{"compound": "Ca3Sn2O7", "space_group": "Cmc21", "system": "(110) face", "method": "r²SCAN", "specific surface energy [J m-2]": 1.27}
{"compound": "TbPd2Si2", "space_group": "I4/mmm", "method": "r²SCAN", "bulk modulus K [GPa]": 143}
{"compound": "La3ScSe6", "space_group": "R-3", "system": "temperature: 300, mass of: Se, mass: 32.1", "method": "Boltzmann equation in r2SCAN+rVV10, with Se's mass set to 32.1", "average lattice thermal conductivity at 300 K (BTE, r2SCAN) with the atomic mass of one element changed [W/m-K]": 2.23, "lattice thermal conductivity along the most conductive direction at 300 K (BTE, r2SCAN, atomic mass of one element changed) [W/m-K]": 2.49, "smallest principal component of the lattice thermal conductivity tensor at 300 K from the Boltzmann transport equation with r²SCAN and a modified mass for one element [W/m-K]": 1.70, "lattice thermal conductivity anisotropy κ_max/κ_min at 300 K with one element's mass changed (BTE, r2SCAN)": 1.47, "isotopically pure average lattice thermal conductivity at 300 K (r2SCAN, BTE, one element's mass changed) [W/m-K]": 2.24, "r²SCAN BTE mode-averaged phonon linewidth normalized by frequency at 300 K with mass substitution on one element [%]": 1.85}
{"compound": "Fe5B3", "space_group": "I4/mcm", "method": "r²SCAN", "computed bandgap [eV]": 0.00}